Calculated properties

Formula & Case & Theory & Remark & Result \\
\hline
bare W(110) & reaction Hhfac → C5HF6O2* + H* (by C-H scission; Hhfac = hexafluoroacetylacetone (enol)), 1.13 nm² cell & r2SCAN+rVV10 & - & C-H distance at the transition state (a bond that the reaction breaks) 1.29 Å; lower bound on the transition state's imaginary frequency 494 cm-1 \\
bare Pt(111) & reaction HfCpCl3 → C5H4Cl3Hf* + H* (by C-H scission; HfCpCl3 = trichloro(cyclopentadienyl)hafnium), 1.07 nm² cell & r2SCAN+rVV10 & its electronic state is in doubt & C-H distance at the transition state (a bond that the reaction breaks) 1.52 Å; lower bound on the transition state's imaginary frequency 655 cm-1 \\
Cu(111) (clean surface) & reaction nPrCOOH → C4H7O2* + H* (by C-H scission; nPrCOOH = butanoic acid), surface cell area 0.88 nm² & r2SCAN+rVV10 & - & C-H distance at the transition state (a bond that the reaction breaks) 1.73 Å; lower bound on the transition state's imaginary frequency 955 cm-1 \\
Mo(110) (clean surface) & reaction SiMe2(nBu)(NMe2) → C8H20NSi* + H* (by C-H scission; SiMe2(nBu)(NMe2) = butyl(dimethylamino)dimethylsilane), surface cell area 1.12 nm² & r2SCAN+rVV10 & crowded by its periodic images & C-H distance at the transition state (a bond that the reaction breaks) 1.49 Å; lower bound on the transition state's imaginary frequency 1073 cm-1; zero-point correction to the transition-state energy (relative to the separated reactants) -0.19 eV \\
Ru(10$\bar{1}$0) (clean surface) & reaction BuSH → C4H9S* + H* (by C-H scission; BuSH = butanethiol), surface cell area 0.92 nm² & r2SCAN+rVV10 & its electronic state is in doubt; r2SCAN+rVV10's magnetism here may be an artefact & C-H distance at the transition state (a bond that the reaction breaks) 1.53 Å; lower bound on the transition state's imaginary frequency 957 cm-1 \\
otherwise H-covered Si(111) & reaction CH3* + H* → CH4(g) (recombinative desorption) at two neighbouring top atoms (Si-CH3 and Si-H), 1.15 nm² cell & r2SCAN+rVV10 & - & C-H distance at the transition state (a bond that the reaction forms) 1.34 Å; Si-C distance at the transition state (a bond that the reaction breaks) 2.14 Å; Si-H distance at the transition state (a bond that the reaction breaks) 2.02 Å; lower bound on the transition state's imaginary frequency 1170 cm-1 \\
pristine NiAl(110) & reaction RuCp2 → C10H9Ru* + H* (by C-H scission; RuCp2 = bis(cyclopentadienyl)ruthenium), surface cell area 0.92 nm² & r2SCAN+rVV10 & - & C-H distance at the transition state (a bond that the reaction breaks) 1.72 Å; lower bound on the transition state's imaginary frequency 637 cm-1; zero-point correction to the transition-state energy (relative to the separated reactants) -0.19 eV \\
Co(0001) (clean surface) & reaction Mo(NMe2)4 → C8H23MoN4* + H* (by C-H scission; Mo(NMe2)4 = tetrakis(dimethylamido)molybdenum), surface cell area 0.84 nm² & r2SCAN+rVV10 & crowded by its periodic images & C-H distance at the transition state (a bond that the reaction breaks) 1.44 Å; lower bound on the transition state's imaginary frequency 714 cm-1 \\
SiC (4H polytype, (0001) surface, each top Si singly H-terminated) & etch step (*C)3SiH + CH3(g) → (*C)3Si• + CH4(g) (CH3• taking H), cell area 0.98 nm² & r2SCAN+rVV10 & on the hexagonally stacked one of this polytype's two terraces & C-H distance at the transition state (a bond that the reaction forms) 1.64 Å; Si-H distance at the transition state (a bond that the reaction breaks) 1.61 Å; lower bound on the transition state's imaginary frequency 713 cm-1 \\
H-covered Si(111) surface, apart from the reacting sites & reaction CH3* + H* → CH4(g) (recombinative desorption) at two neighbouring top atoms (Ge-CH3 and Ge-H), 1.15 nm² supercell & r2SCAN+rVV10 & - & C-H distance at the transition state (a bond that the reaction forms) 1.42 Å; Ge-C distance at the transition state (a bond that the reaction breaks) 2.23 Å; Ge-H distance at the transition state (a bond that the reaction breaks) 1.92 Å; lower bound on the transition state's imaginary frequency 1283 cm-1 \\
pristine TiN(100) & reaction imidazole → C3H3N2* + H* (by C-H scission, on the surface's metal atoms), surface cell area 1.16 nm² & r2SCAN+rVV10 & its electronic state is in doubt & C-H distance at the transition state (a bond that the reaction breaks) 1.57 Å; lower bound on the transition state's imaginary frequency 707 cm-1; zero-point correction to the transition-state energy (relative to the separated reactants) -0.16 eV \\
otherwise hydrogen-covered (0001) face of GaN subjected to +3.0% strain parallel to the surface & reaction CH3* + H* → CH4(g) (recombinative desorption) at two neighbouring top atoms (Ga-CH3 and Ga-H), three-quarters of the surface atoms H-terminated, A = 1.11 nm² per cell & r2SCAN+rVV10 & - & C-H distance at the transition state (a bond that the reaction forms) 1.38 Å; Ga-C distance at the transition state (a bond that the reaction breaks) 2.17 Å; Ga-H distance at the transition state (a bond that the reaction breaks) 1.94 Å; lower bound on the transition state's imaginary frequency 1150 cm-1 \\